Simulation summary

crystal & symmetry & method & result \\
\hline
orthorhombic Zr2MnIr2NiAl2 & No. 42 & GAM & formation enthalpy -0.54 eV per atom \\
rhombohedral CaCrF6 & No. 166 & PBEsol+DMFT & long-time d-shell moment in the paramagnet (maximum over sites) 1.954 μ_B; max. instantaneous d moment 2.198 μ_B \\